At the DD-r2SCAN level, the F-Hf pair (F<sub>i</sub>–Hf<sub>In</sub>) in indium gallium zinc oxide (InGaZnO<sub>4</sub>) in P2/m (cation-ordered structure, In site coordinated by 6 O, average distance 2.19 Å, total magnetic moment 0 μB for q = +2 and 1 μB for q = +1) (remark: the same atoms are lower as another defect; a lower electronic state was found; from an extrapolated curve; such values missed their lab check) shows a lattice relaxation energy in charge state +1, starting from the relaxed structure of charge state +2 of 4.16 eV and an electron–phonon coupling strength (Huang–Rhys factor) in charge state +1, from the geometry of charge state +2 of 120.

According to HISS, the vacancy-C pair (V<sub>O</sub>–C<sub>O</sub>) in quartz (SiO<sub>2</sub>) in P3<sub>2</sub>21 (M<sub>tot</sub> = 1 μ_B at q = +1, M<sub>tot</sub> = 2 μ_B at q = 0) (remark: the spin is unsure; a lower electronic state was found; such values missed their lab check) has a lattice relaxation energy in charge state +1, starting from the relaxed structure of charge state 0 of 2.34 eV, an electron–phonon coupling strength (Huang–Rhys factor) in charge state +1, from the geometry of charge state 0 of 62, an effective harmonic phonon energy of the q = +1 potential energy curve in the +1/0 configuration coordinate diagram of 34 meV, a lattice relaxation energy in charge state 0, starting from the relaxed structure of charge state +1 of 3.08 eV, an electron–phonon coupling strength (Huang–Rhys factor) in charge state 0, from the geometry of charge state +1 of 60 and an effective harmonic phonon energy of the q = 0 potential energy curve in the +1/0 configuration coordinate diagram of 48 meV.

At the DFT-HSE06 level, N incorporated on the O sublattice (N<sub>O</sub>) in theta-Al<sub>2</sub>O<sub>3</sub> (O site with Al coordination number 4 and average bond distance 1.93 Å, supercell moment 1 μB for charge 0, 0 μB for charge -1, metastable atomic arrangement for charge 0) (remark: such values missed their lab check) shows a lattice relaxation energy in charge state 0, starting from the relaxed structure of charge state -1 of 1.47 eV, an electron–phonon coupling strength (Huang–Rhys factor) in charge state 0, from the geometry of charge state -1 of 24, an effective harmonic phonon energy of the q = 0 potential energy curve in the 0/-1 configuration coordinate diagram of 53 meV, a lattice relaxation energy in charge state -1, starting from the relaxed structure of charge state 0 of 1.71 eV, an electron–phonon coupling strength (Huang–Rhys factor) in charge state -1, from the geometry of charge state 0 of 24 and an effective harmonic phonon energy of the q = -1 potential energy curve in the 0/-1 configuration coordinate diagram of 65 meV.

At the DD-r2SCAN level, Au incorporated on the Si sublattice (Au<sub>Si</sub>) in 3C-SiC (M<sub>tot</sub> = 2 μ_B at q = -1, M<sub>tot</sub> = 1 μ_B at q = -2) (remark: the spin is unsure; such values missed their lab check) shows a lattice relaxation energy in charge state -1, starting from the relaxed structure of charge state -2 of 0.26 eV, an electron–phonon coupling strength (Huang–Rhys factor) in charge state -1, from the geometry of charge state -2 of 5.0, an effective harmonic phonon energy of the q = -1 potential energy curve in the -1/-2 configuration coordinate diagram of 40 meV, a lattice relaxation energy in charge state -2, starting from the relaxed structure of charge state -1 of 0.26 eV, an electron–phonon coupling strength (Huang–Rhys factor) in charge state -2, from the geometry of charge state -1 of 4.9 and an effective harmonic phonon energy of the q = -2 potential energy curve in the -1/-2 configuration coordinate diagram of 41 meV.

According to DFT-HSE06, the H-Al pair (H<sub>i</sub>–Al<sub>C</sub>) in diamond (C) (M<sub>tot</sub> = 0 μ_B at q = 0, M<sub>tot</sub> = 1 μ_B at q = -1) (remark: the pair isn't bound at some charges; from an extrapolated curve; such values missed their lab check) has a lattice relaxation energy in charge state -1, starting from the relaxed structure of charge state 0 of 2.71 eV.

According to DD-RSH-CAM, Y incorporated on the Si sublattice (Y<sub>Si</sub>) in ordered Ge<sub>0.25</sub>Si<sub>0.75</sub> in P-4m2 (ordered alloy, Wyckoff position 2g with 2 Si and 2 Ge neighbors at an average distance of 2.38 Å) (remark: a charge may not be stable; unreliable, as a larger cell changes the relaxation energy greatly; this method missed its lab check on levels) has a Franck–Condon shift for electron capture at charge 0 of 0.60 eV.

According to DD-r2SCAN, the Pt-As pair (Pt<sub>Si</sub>–As<sub>Si</sub>) in Si (M<sub>tot</sub> = 0 μ_B at q = +1, M<sub>tot</sub> = 1 μ_B at q = 0) (remark: such values missed their lab check) has a lattice relaxation energy in charge state +1, starting from the relaxed structure of charge state 0 of 0.12 eV, an electron–phonon coupling strength (Huang–Rhys factor) in charge state +1, from the geometry of charge state 0 of 6.0, an effective harmonic phonon energy of the q = +1 potential energy curve in the +1/0 configuration coordinate diagram of 20 meV, a lattice relaxation energy in charge state 0, starting from the relaxed structure of charge state +1 of 0.12 eV, an electron–phonon coupling strength (Huang–Rhys factor) in charge state 0, from the geometry of charge state +1 of 5.8 and an effective harmonic phonon energy of the q = 0 potential energy curve in the +1/0 configuration coordinate diagram of 20 meV.

At the HISS level, Cr incorporated on the Hf sublattice (Cr<sub>Hf</sub>) in ordered Hf<sub>0.5</sub>Zr<sub>0.5</sub>O<sub>2</sub> in Pc (M<sub>tot</sub> = 3 μ_B at q = -1, M<sub>tot</sub> = 4 μ_B at q = -2) (remark: such values missed their lab check) shows a lattice relaxation energy in charge state -1, starting from the relaxed structure of charge state -2 of 1.57 eV, an electron–phonon coupling strength (Huang–Rhys factor) in charge state -1, from the geometry of charge state -2 of 31, an effective harmonic phonon energy of the q = -1 potential energy curve in the -1/-2 configuration coordinate diagram of 47 meV, a lattice relaxation energy in charge state -2, starting from the relaxed structure of charge state -1 of 1.61 eV, an electron–phonon coupling strength (Huang–Rhys factor) in charge state -2, from the geometry of charge state -1 of 39 and an effective harmonic phonon energy of the q = -2 potential energy curve in the -1/-2 configuration coordinate diagram of 38 meV.

At the DFT-r2SCAN level, N incorporated on the S sublattice (N<sub>S</sub>) in zinc-blende ZnS in F-43m (M<sub>tot</sub> = 0 μ_B at q = +1, M<sub>tot</sub> = 1 μ_B at q = 0) (remark: it has rearranged away from the named sites; one charge would lose its carrier to a band; from an extrapolated curve; such values missed their lab check) shows a lattice relaxation energy in charge state +1, starting from the relaxed structure of charge state 0 of 0.41 eV.

At the DD-r2SCAN level, Ag on Zn's site next to a vacancy of Zn in wurtzite ZnO in P63mc (net spin 1 μB at charge -2 and 0 μB at charge -3) (remark: the pair isn't bound at some charges; such values missed their lab check) shows a lattice relaxation energy in charge state -2, starting from the relaxed structure of charge state -3 of 1.12 eV, an electron–phonon coupling strength (Huang–Rhys factor) in charge state -2, from the geometry of charge state -3 of 50, an effective harmonic phonon energy of the q = -2 potential energy curve in the -2/-3 configuration coordinate diagram of 19 meV, a lattice relaxation energy in charge state -3, starting from the relaxed structure of charge state -2 of 0.99 eV, an electron–phonon coupling strength (Huang–Rhys factor) in charge state -3, from the geometry of charge state -2 of 34 and an effective harmonic phonon energy of the q = -3 potential energy curve in the -2/-3 configuration coordinate diagram of 25 meV.

According to DFT-r2SCAN, the vacancy-Mg pair (V<sub>Ga</sub>–Mg<sub>Ga</sub>) in gallium nitride (GaN) (M<sub>tot</sub> = 3 μ_B at q = -1, M<sub>tot</sub> = 2 μ_B at q = -2) (remark: the spin is unsure; the pair isn't bound at some charges; such values missed their lab check) has a lattice relaxation energy in charge state -1, starting from the relaxed structure of charge state -2 of 0.36 eV, an electron–phonon coupling strength (Huang–Rhys factor) in charge state -1, from the geometry of charge state -2 of 8.3, an effective harmonic phonon energy of the q = -1 potential energy curve in the -1/-2 configuration coordinate diagram of 33 meV, a lattice relaxation energy in charge state -2, starting from the relaxed structure of charge state -1 of 0.38 eV, an electron–phonon coupling strength (Huang–Rhys factor) in charge state -2, from the geometry of charge state -1 of 8.2 and an effective harmonic phonon energy of the q = -2 potential energy curve in the -1/-2 configuration coordinate diagram of 36 meV.

At the DFT-r2SCAN level, vanadium (V, which isn't a vacancy) on Si's site in Si2N2O in Cmc21 (net spin 0 μB at charge +1 and 1 μB at charge 0) (remark: such values missed their lab check) shows a lattice relaxation energy in charge state +1, starting from the relaxed structure of charge state 0 of 0.81 eV, an electron–phonon coupling strength (Huang–Rhys factor) in charge state +1, from the geometry of charge state 0 of 13, an effective harmonic phonon energy of the q = +1 potential energy curve in the +1/0 configuration coordinate diagram of 52 meV, a lattice relaxation energy in charge state 0, starting from the relaxed structure of charge state +1 of 0.84 eV, an electron–phonon coupling strength (Huang–Rhys factor) in charge state 0, from the geometry of charge state +1 of 13 and an effective harmonic phonon energy of the q = 0 potential energy curve in the +1/0 configuration coordinate diagram of 52 meV.

According to DFT-HSE06, Re incorporated on the Ga sublattice (Re<sub>Ga</sub>) in monoclinic Ga<sub>2</sub>O<sub>3</sub> (on Ga bonded to 6 O at 2.00 Å on average, magnetization 2 μB per cell at charge +2 and 3 μB per cell at charge +1) (remark: such values missed their lab check) has a lattice relaxation energy in charge state +2, starting from the relaxed structure of charge state +1 of 0.97 eV, an electron–phonon coupling strength (Huang–Rhys factor) in charge state +2, from the geometry of charge state +1 of 18, an effective harmonic phonon energy of the q = +2 potential energy curve in the +2/+1 configuration coordinate diagram of 47 meV, a lattice relaxation energy in charge state +1, starting from the relaxed structure of charge state +2 of 1.02 eV, an electron–phonon coupling strength (Huang–Rhys factor) in charge state +1, from the geometry of charge state +2 of 19 and an effective harmonic phonon energy of the q = +1 potential energy curve in the +2/+1 configuration coordinate diagram of 47 meV.

According to HISS, interstitial H (H<sub>i</sub>) in cuprite Cu<sub>2</sub>O (spin magnetic moments of 1 and 0 μB in charge states 0 and -1, respectively, metastable in charge state 0) (remark: such values missed their lab check) has a lattice relaxation energy in charge state 0, starting from the relaxed structure of charge state -1 of 0.50 eV and a lattice relaxation energy in charge state -1, starting from the relaxed structure of charge state 0 of 0.36 eV.

At the DFT-HSE06 level, Cr on Sn's site in rutile SnO2 in P42/mnm (net spin 1 μB at charge +1 and 2 μB at charge 0) (remark: the spin is unsure; such values missed their lab check) shows a lattice relaxation energy in charge state +1, starting from the relaxed structure of charge state 0 of 0.72 eV, an electron–phonon coupling strength (Huang–Rhys factor) in charge state +1, from the geometry of charge state 0 of 15, an effective harmonic phonon energy of the q = +1 potential energy curve in the +1/0 configuration coordinate diagram of 38 meV, a lattice relaxation energy in charge state 0, starting from the relaxed structure of charge state +1 of 0.82 eV, an electron–phonon coupling strength (Huang–Rhys factor) in charge state 0, from the geometry of charge state +1 of 17 and an effective harmonic phonon energy of the q = 0 potential energy curve in the +1/0 configuration coordinate diagram of 41 meV.

At the DD-r2SCAN level, Pt incorporated on the Zr sublattice (Pt<sub>Zr</sub>) in monoclinic ZrO<sub>2</sub> in P2<sub>1</sub>/c (spin magnetic moments of 1 and 0 μB in charge states -1 and -2, respectively, metastable in charge state -2) (remark: one charge is never the lowest (negative U); such values missed their lab check) shows a lattice relaxation energy in charge state -1, starting from the relaxed structure of charge state -2 of 1.27 eV, an electron–phonon coupling strength (Huang–Rhys factor) in charge state -1, from the geometry of charge state -2 of 31, an effective harmonic phonon energy of the q = -1 potential energy curve in the -1/-2 configuration coordinate diagram of 36 meV, a lattice relaxation energy in charge state -2, starting from the relaxed structure of charge state -1 of 1.19 eV, an electron–phonon coupling strength (Huang–Rhys factor) in charge state -2, from the geometry of charge state -1 of 34 and an effective harmonic phonon energy of the q = -2 potential energy curve in the -1/-2 configuration coordinate diagram of 30 meV.

At the DD-r2SCAN level, the vacancy-Si pair (V<sub>O</sub>–Si<sub>Hf</sub>) in monoclinic HfO<sub>2</sub> (O site with Hf coordination number 3 and average bond distance 2.08 Å, supercell moment 0 μB for charge -2, 1 μB for charge -3, metastable atomic arrangement for charge -3) (remark: a lower electronic state was found; it has rearranged away from the named sites; one charge is never the lowest (negative U); such values missed their lab check) shows a lattice relaxation energy in charge state -2, starting from the relaxed structure of charge state -3 of 1.15 eV, an electron–phonon coupling strength (Huang–Rhys factor) in charge state -2, from the geometry of charge state -3 of 47, an effective harmonic phonon energy of the q = -2 potential energy curve in the -2/-3 configuration coordinate diagram of 20 meV, a lattice relaxation energy in charge state -3, starting from the relaxed structure of charge state -2 of 0.95 eV, an electron–phonon coupling strength (Huang–Rhys factor) in charge state -3, from the geometry of charge state -2 of 38 and an effective harmonic phonon energy of the q = -3 potential energy curve in the -2/-3 configuration coordinate diagram of 19 meV.

According to HISS, Ag incorporated on the Al sublattice (Ag<sub>Al</sub>) in aluminum nitride (AlN) (M<sub>tot</sub> = 3 μ_B at q = +1, M<sub>tot</sub> = 2 μ_B at q = 0) (remark: such values missed their lab check) has a lattice relaxation energy in charge state +1, starting from the relaxed structure of charge state 0 of 0.53 eV, an electron–phonon coupling strength (Huang–Rhys factor) in charge state +1, from the geometry of charge state 0 of 8.8, an effective harmonic phonon energy of the q = +1 potential energy curve in the +1/0 configuration coordinate diagram of 48 meV, a lattice relaxation energy in charge state 0, starting from the relaxed structure of charge state +1 of 0.55 eV, an electron–phonon coupling strength (Huang–Rhys factor) in charge state 0, from the geometry of charge state +1 of 8.7 and an effective harmonic phonon energy of the q = 0 potential energy curve in the +1/0 configuration coordinate diagram of 51 meV.

According to DFT-HSE06, the O-vacancy pair (O<sub>i</sub>–V<sub>Ge</sub>) in zinc-blende Si<sub>0.5</sub>Ge<sub>0.5</sub> (ordered-alloy cell, spin magnetization 0 μB with defect charge 0 and 1 μB with defect charge -1, defect charge -1 taken in a metastable atomic arrangement) (remark: such values missed their lab check) has a lattice relaxation energy in charge state 0, starting from the relaxed structure of charge state -1 of 0.16 eV, an electron–phonon coupling strength (Huang–Rhys factor) in charge state 0, from the geometry of charge state -1 of 13, an effective harmonic phonon energy of the q = 0 potential energy curve in the 0/-1 configuration coordinate diagram of 12 meV, a lattice relaxation energy in charge state -1, starting from the relaxed structure of charge state 0 of 0.17 eV, an electron–phonon coupling strength (Huang–Rhys factor) in charge state -1, from the geometry of charge state 0 of 14 and an effective harmonic phonon energy of the q = -1 potential energy curve in the 0/-1 configuration coordinate diagram of 12 meV.

According to DFT-HSE06, Co incorporated on the Ti sublattice (Co<sub>Ti</sub>) in anatase TiO<sub>2</sub> in I4<sub>1</sub>/amd (M<sub>tot</sub> = 2 μ_B at q = +1, M<sub>tot</sub> = 1 μ_B at q = 0) (remark: the same atoms are lower as another defect; from an extrapolated curve; such values missed their lab check) has a lattice relaxation energy in charge state +1, starting from the relaxed structure of charge state 0 of 1.21 eV and an electron–phonon coupling strength (Huang–Rhys factor) in charge state +1, from the geometry of charge state 0 of 32.

According to DFT-HSE06, the H-vacancy pair (H<sub>i</sub>–V<sub>Si</sub>) in β-Si<sub>3</sub>N<sub>4</sub> (spin magnetic moments of 0 and 1 μB in charge states -1 and -2, respectively, metastable in charge state -1) (remark: a lower electronic state was found; one charge is never the lowest (negative U); such values missed their lab check) has a lattice relaxation energy in charge state -1, starting from the relaxed structure of charge state -2 of 0.39 eV, an electron–phonon coupling strength (Huang–Rhys factor) in charge state -1, from the geometry of charge state -2 of 4.9, an effective harmonic phonon energy of the q = -1 potential energy curve in the -1/-2 configuration coordinate diagram of 55 meV, a lattice relaxation energy in charge state -2, starting from the relaxed structure of charge state -1 of 0.43 eV, an electron–phonon coupling strength (Huang–Rhys factor) in charge state -2, from the geometry of charge state -1 of 5.0 and an effective harmonic phonon energy of the q = -2 potential energy curve in the -1/-2 configuration coordinate diagram of 65 meV.

At the DFT-r2SCAN level, a W vacancy (V<sub>W</sub>) in 2H-WSe<sub>2</sub> (M<sub>tot</sub> = 3 μ_B at q = -1, M<sub>tot</sub> = 2 μ_B at q = -2) (remark: the spin is unsure; a lower electronic state was found; an unsure charge correction; such values missed their lab check) shows a lattice relaxation energy in charge state -1, starting from the relaxed structure of charge state -2 of 0.10 eV, an electron–phonon coupling strength (Huang–Rhys factor) in charge state -1, from the geometry of charge state -2 of 9.8, an effective harmonic phonon energy of the q = -1 potential energy curve in the -1/-2 configuration coordinate diagram of 10 meV, a lattice relaxation energy in charge state -2, starting from the relaxed structure of charge state -1 of 0.12 eV, an electron–phonon coupling strength (Huang–Rhys factor) in charge state -2, from the geometry of charge state -1 of 12 and an effective harmonic phonon energy of the q = -2 potential energy curve in the -1/-2 configuration coordinate diagram of 10 meV.

At the DFT-r2SCAN level, Bi incorporated on the In sublattice (Bi<sub>In</sub>) in indium phosphide (InP) (M<sub>tot</sub> = 0 μ_B at q = +2, M<sub>tot</sub> = 1 μ_B at q = +1) (remark: such values missed their lab check) shows a lattice relaxation energy in charge state +2, starting from the relaxed structure of charge state +1 of 0.16 eV, an electron–phonon coupling strength (Huang–Rhys factor) in charge state +2, from the geometry of charge state +1 of 6.5, an effective harmonic phonon energy of the q = +2 potential energy curve in the +2/+1 configuration coordinate diagram of 22 meV, a lattice relaxation energy in charge state +1, starting from the relaxed structure of charge state +2 of 0.18 eV, an electron–phonon coupling strength (Huang–Rhys factor) in charge state +1, from the geometry of charge state +2 of 7.1 and an effective harmonic phonon energy of the q = +1 potential energy curve in the +2/+1 configuration coordinate diagram of 23 meV.

According to DD-r2SCAN, Ni incorporated on the Ga sublattice (Ni<sub>Ga</sub>) in gallium phosphide (GaP) (M<sub>tot</sub> = 3 μ_B at q = 0, M<sub>tot</sub> = 2 μ_B at q = -1) (remark: such values missed their lab check) has a lattice relaxation energy in charge state 0, starting from the relaxed structure of charge state -1 of 0.16 eV, an electron–phonon coupling strength (Huang–Rhys factor) in charge state 0, from the geometry of charge state -1 of 7.8, an effective harmonic phonon energy of the q = 0 potential energy curve in the 0/-1 configuration coordinate diagram of 19 meV, a lattice relaxation energy in charge state -1, starting from the relaxed structure of charge state 0 of 0.17 eV, an electron–phonon coupling strength (Huang–Rhys factor) in charge state -1, from the geometry of charge state 0 of 8.1 and an effective harmonic phonon energy of the q = -1 potential energy curve in the 0/-1 configuration coordinate diagram of 20 meV.